First-principles data

[HSE06@PBE] HgCl2 in R-3m: computed band gap = 3.21 eV; vs lab value: HgCl2 (Pnma): band gap 4.4 eV